Q: What does r2SCAN molecular dynamics give for the recoil ejection of Cl from the surface of surface-chlorinated monoclinic HfO2(-111), Cl coverage 2.3 terminal + 6.9 bridging per nm² (kick 50° from the outward normal at a random open azimuth to the outermost Cl, which has 1 Cl-Hf bond to the surface, 1.31 nm² cell at 0 K, single trajectory after a 9.236 eV recoil)?
A: The Cl rise (t = 11.64 fs) is 0.51 angstrom, the Cl rise (t = 25.7 fs) is 1.05 angstrom, the Cl rise (t = 39.38 fs) is 1.52 angstrom, the Cl rise (t = 55.43 fs) is 2.01 angstrom, the Cl rise (t = 73.83 fs) is 2.52 angstrom and the Cl rise (t = 94.5 fs) is 3.04 angstrom.

Task: estimate the PBEsol result for the band of the free N-H stretch of hydrogen-bonded NH2 bonded to Hf and Si (the lower in wavenumber of 2 such; one mode per cell) at the reacting site after the step N-HfCl(NH2)2* + NH3 → N-Hf(NH2)3* + HCl (earlier: HfCl4 binds at N-H and loses Cl as HCl, then NH3 replaces the grafted group's Cl with NH2, releasing HCl (twice)) on β-Si3N4(0001) covered with NH2 (6.0 nm⁻²) and NH (6.0 nm⁻²) (A_cell = 1.5 nm²) (remark: the product may have lower forms).
Answer: average length of the stretching bonds 1.028 angstrom

Task: estimate the r2SCAN result for Be on Si's site next to Mg on Si's site in 4H-SiC (P63mc) (4H polytype, charge -2, on the Si site with 4 C at 1.88 to 1.89 Å) (remark: such values missed their lab check; the ground state's spin is unsure).
Answer: Si 2p XPS binding energy shift from the pristine host (initial-state approximation, one atom 2.7 Å away from the defect center) -0.78 eV, C 1s XPS binding energy shift from the pristine host (initial-state approximation, one atom 3.3 Å away from the defect center) -0.14 eV, initial-state Si 2p BE shift vs. pristine bulk (one atom at 3.4 Å from the defect center, lower-valued of 2 distinct environments there) -0.92 eV, average initial-state Si 2p core-level shift (CLS, binding-energy scale) from pristine bulk for 2 atoms in the shell 3.4 Å from the defect center, higher in value of the shell's 2 environments -0.84 eV, C 1s XPS binding energy shift from the pristine host (initial-state approximation, one atom 3.4 Å away from the defect center) -1.56 eV and Si 2p core-electron binding energy shift ΔCEBE referenced to defect-free bulk (initial-state model, mean of 2 atoms at a distance of 4.0 Å from the defect centre) -0.84 eV

Task: estimate the PBEsol ΔSCF on r2SCAN+rVV10 geometries result for a Hf atom (in C14H20HfO; bonded to O, H and 7 C, and to Mo of the surface) of reacted Hf(MeCp)2Me(OMe) (rearranged) on clean Mo(110) (adsorbed at an areal density of 0.65/nm²) (remark: its lab check passed, but had no case like this; its calibration, in a metal, may not carry over; other products may be lower; less sure for a transition metal in a compound).
Answer: Hf 4f7/2 core-level binding energy relative to EF (calibrated against one experimental peak) 15.15 eV

Task: estimate the DD-r2SCAN result for Pt on Al's site in α-Al2O3 (R-3c) (net spin 2 μB at charge -1 and 1 μB at charge -2) (remark: one charge is never the lowest (negative U)).
Answer: mass-weighted displacement ΔQ between charge states -1 and -2 7.73 amu^½ Å and largest single-atom relaxation between charge states -1 and -2 0.52 angstrom

Q: What does PBEsol on HSE06 geometries give for a pair made of H in an interstitial position and substitutional Mg on the Hf site (H_{i}–Mg_{Hf}) in ordered Hf0.5Zr0.5O2 (Pc, #7) (polar orthorhombic phase, Hf and Zr in alternate (001) planes, charge 0, spin 1/2, about C1 symmetry, nucleus: Hf with 7 O at 2.02 to 2.27 Å, 2.27 Å from the atom with the most spin) (remark: this charge is never the stable one)?
A: The N↑ − N↓ in the atom's Voronoi cell is -0.009 electrons.

Task: estimate the HSE06 result for an Al atom (bonded to 4 O at 1.72 to 1.87 Å; bonded to the added O; 3.8 Å into the amorphous Al2O3 from the interface) at interstitial O (charge 0; 2.3 Å into the amorphous Al2O3 from the interface) in a stack of amorphous Al2O3 film on amorphous InGaZnO4 (remark: one small model of the interface; includes a wider rearrangement of the stack; atoms move off their sites).
Answer: net charge on Al from ground-state IAO population analysis 1.37 e

Task: estimate the DD-PBE0 on r2SCAN geometries result for Ir interstitial in a-TiO2 (EF at midgap) (remark: not checked against measurements; a learned potential made the glass).
Answer: stable charge state q 3 e

Task: estimate the RPBE result for As1 In1 (F-43m, #216) ((100) biaxial tension, equal in-plane strains, zero out-of-plane normal stress).
Answer: mean in-plane true stress σ∥ (biaxial ε = 12%) 5.40 GPa, mean in-plane true stress σ∥ (biaxial ε = 14%) 5.95 GPa, mean in-plane true stress σ∥ (biaxial ε = 16%) 6.45 GPa, mean in-plane true stress σ∥ (biaxial ε = 18%) 6.90 GPa, mean in-plane true stress σ∥ (biaxial ε = 20%) 7.16 GPa and mean in-plane true stress σ∥ (biaxial ε = 21%) 7.08 GPa

Task: estimate the r2SCAN+rVV10 result for the reaction Si-O + CH3OH → Si-OCH3 + H-O of one molecule with one Si-O bond in Si2N2O (amorphous) (one representative site, d(Si–O) = 1.64 Å, ∠Si–O–Si = 128°, attacked Si bound to 1 O + 3 N, leaving O to 2 Si) (remark: this method missed its lab check on reaction energies; a learned potential made the glass; other bonds change too; the attacked bond doesn't fully break).
Answer: Gibbs free energy of reaction at 25 °C with each gas at 1 bar 2.68 eV, Gibbs free energy of reaction at 400 °C with each gas at 1 bar 3.46 eV and Gibbs free energy of reaction at 900 °C with each gas at 1 bar 4.44 eV

Task: estimate the PBE0-D3(BJ)//ωB97X-D3(BJ) result for the gas-phase ligand-exchange reaction Mo(CH3)3Cl2 + Al(CH3)3 → Mo(CH3)4Cl + Al(CH3)2Cl (remark: not checked against measurements).
Answer: ΔHr(T = 298 K) -26.5 kJ/mol

Task: estimate the r2SCAN result for a pair made of substitutional Be on the Ga site and substitutional As on the N site (BeGa–AsN) in wurtzite GaN (lowest-energy configuration for each charge state) (remark: not checked against measurements).
Answer: minimum principal component of the elastic dipole tensor, charge state -1, Fermi level at the valence band maximum (positive for expansion) 9.2 eV, middle eigenvalue of the elastic dipole tensor, charge state -1, EF at the valence band maximum (positive for lattice expansion) 11.8 eV and maximum principal elastic dipole, charge -1, EF − E_VBM = 0 (positive for expansion) 14.5 eV

Q: What does r2SCAN give for an O atom (neighbours Ga at 1.98 Å (which has 5 O), Ga at 2.05 Å (4 O), In at 2.08 Å (3 O); 2.33 Å from the defect) at an O vacancy with one H 2.5 Å away (charge 0; as H on metal; the missing O was bonded to 1 In, 1 Ga and 1 Zn; the metals nearest to the vacant site are In at 2.0 Å, Zn at 2.2 Å, In at 2.6 Å, Ga at 3.1 Å and Zn at 3.1 Å) in InGaZnO4 in a low-density amorphous state at 5.24 g/cm³ (remark: not checked against measurements; a learned potential made the glass; this form is never the stable one in HSE06)?
A: The isotropic component of the ¹⁷O hyperfine tensor is -19.1 MHz, the oxygen-17 principal hyperfine parameter A of smallest magnitude is -7.2 MHz, the intermediate-magnitude principal value of the ¹⁷O hyperfine tensor is -7.9 MHz and the ¹⁷O hyperfine principal value (largest in magnitude) is -42.2 MHz.

Q: What does HSE06 give for a Ga DB (3 N back-bonds) with Si on the Ga site, SiO2 on polar Al0.25Ga0.75N, near-interface (0.5 Å into Al0.25Ga0.75N from its metal-face (0001) plane, which forms interface 1 with SiO2) (remark: one site in one model; this method missed its lab check)?
A: The trap energy ET − EV for the +1/0 transition, with respect to the Al0.25Ga0.75N valence band is 2.88 eV.

Task: estimate the r2SCAN on HSE06 geometries result for a pair made of substitutional S on the N site and substitutional Hf on the Al site (SN–HfAl) in w-AlN (charge 0, spin 1, about C3v symmetry, nucleus: N with 3 Al at 1.84 to 1.86 Å and 1 Hf at 2.10 Å, 2.1 Å from the atom with the most spin, mean of 3 alike).
Answer: e²Qq/h (¹⁴N) -0.94 MHz and N↑ − N↓ in the atom's Voronoi cell 0.068 electrons

Task: estimate the TASK on r2SCAN geometries result for F-43m GaSb containing 5.5×10²⁰ cm⁻³ of Sn_Sb defects (3.12% of Sb sites) (periodically arranged neutral impurities, cell dimensions from r2SCAN+rVV10 for the undoped crystal, no spin-orbit interaction) (remark: not checked against measurements).
Answer: impurity scattering potential for holes (rms matrix element times cell volume) at q = 0.52 Å⁻¹ and 0.30 eV from the valence band edge 81 eV Å³

Q: What does r2SCAN give for the 10 O atoms (those within 4 Å of the defect) at an O vacancy (charge +2; the missing O was bonded to 2 Ga and 1 Zn; nearest metals Zn at 1.9 Å, Ga at 2.5 Å, Ga at 2.8 Å, Ga at 2.8 Å and Ga at 3.2 Å) in amorphous GaZnO_x (Ga/Zn = 2/1) (remark: not checked against measurements; a learned potential made the glass; without the cell's charged background, about 0.2 eV higher per unit of positive charge)?
A: The initial-state contribution to the mean oxygen 1s binding-energy shift from the same atoms in the absence of the defect is 0.19 eV.

Task: estimate the RPBE//rev-vdW-DF2 result for the reaction Rh(EtCp)(cod)* → Rh(cyclo[C(CHCH3)CHCHCHCH])(cod)* + H* on Rh(211) precovered with 7.3 CO per nm² (1.78 nm² cell, cod: 1,5-cyclooctadiene) (remark: the barrier may be too high, as the path starts above the reactants' lowest state; the reactant is unbound in this method, so this means little).
Answer: ETS − EIS, with the adsorbed reactant as initial state 2.27 eV

Q: What does r2SCAN+rVV10//rev-vdW-DF2 give for the reaction AlH3(N(CH3)3)* → AlH2(N(CH3)3)* + H* on Al/Ni-terminated NiAl(110) precovered with 3.0 Me-amd per nm² (1.64 nm² cell, Me-amd: N,N'-dimethylacetamidinate) (remark: the same calculation in rev-vdW-DF2 missed its lab check on clean surfaces' barriers; getting through the layer probably has a higher barrier; it binds differently on the clean surface; the clean surface's cell may differ in width; the top lies below the separated reactants or products)?
A: The ΔETS relative to the clean surface (gas-phase reference for both) is 1.39 eV.

Task: estimate the PBEsol on r2SCAN geometries result for the fluorine recoil atom in Al1 F3 (α-AlF3, 2 Al neighbours, 176-atom supercell at 0 K, PKA ≈3° off a bond axis pointing towards that neighbour, 3° from the closest bond direction, 124° from c, impact parameter 0.1 Å with the Al atom 1.8 Å ahead, single trajectory at E_PKA = 56.3 eV) (remark: not checked against measurements; the pseudopotentials are a few % off in the closest collision).
Answer: maximum potential energy along the trajectory relative to the perfect crystal 35.48 eV

Q: What does transition-state theory on RPBE with PBEsol's prefactor give for Au/Ru(0001) (single adatom, B step, triangular microfacet) (remark: the same calculation in r2SCAN+rVV10 missed its lab check on barriers)?
A: The k_edge per path for hopping along the step foot (T = 25 °C) is 430000 s⁻¹, the k_edge per path for hopping along the step foot (T = 100 °C) is 8.7e+06 s⁻¹, the k_edge per path for hopping along the step foot (T = 250 °C) is 2.7e+08 s⁻¹ and the k_edge per path for hopping along the step foot (T = 400 °C) is 1.8e+09 s⁻¹.

Task: estimate the rev-vdW-DF2 result for the reaction IrCp(CO)2* → IrCp(CO)* + CO* on Ir(111) precovered with 5.6 CO per nm² (lateral cell area: 1.61 nm²).
Answer: Ir-C bond length in the transition state (breaking bond) 3.05 angstrom, modulus of the imaginary harmonic frequency of the transition structure on a rigid slab 45 1/cm, net Bader charge of the adsorbate at the transition state -0.13 e and ZPE correction to the forward barrier 0.01 eV

Task: estimate the PBE0-D3(BJ)//ωB97X-D3(BJ) result for the gas-phase dissociative electron attachment e⁻ + SbMe2Ph → SbMePh + CH3⁻ (remark: not checked against measurements).
Answer: thermodynamic energy threshold E_thr at 0 K 2.48 eV

Q: What does r2SCAN+rVV10//rev-vdW-DF2 give for the reaction H2* → 2 H* on Al/Rh-terminated RhAl(110) precovered with 8.9 CH3 per nm² (lateral cell area: 1.01 nm²) (remark: the same calculation in rev-vdW-DF2 missed its lab check on clean surfaces' barriers; getting through the layer probably has a higher barrier)?
A: The ETS − EIS, with the adsorbed reactant as initial state is 0.21 eV, the activation barrier for the back reaction starting from separately adsorbed products is 0.68 eV and the TS energy vs. gas-phase reactant is 0.16 eV.